DFT results

Crystal & Space group & System & Method & Remark & Result \\
\hline
Mg2FeRuO6 & #146 & - & r²SCAN+U & - & rms atomic displacement of magnesium per Cartesian direction at 0 K 0.049 angstrom; rms atomic displacement of iron per Cartesian direction at 0 K 0.038 angstrom; rms atomic displacement of ruthenium per Cartesian direction at 0 K 0.029 angstrom; rms atomic displacement of oxygen per Cartesian direction at 0 K 0.052 angstrom \\
BaGa4O7 & Pmn21 & Ni on Ga's site, site 4b at 0.25 0.19 0.48 & r²SCAN with HSE06 band edges & - & trap level E_t − E_v (3+/+) 0.14 eV \\
BiNp2N2 & #139 & - & DFT-r2SCAN & - & ΔH_f -1.38 eV per atom \\
Sr2In2O5 & #12 & point defect Mn_In, in the growth that favours it most & r²SCAN with HSE06 band edges & further charges may be stable & midgap formation energy 0.64 eV \\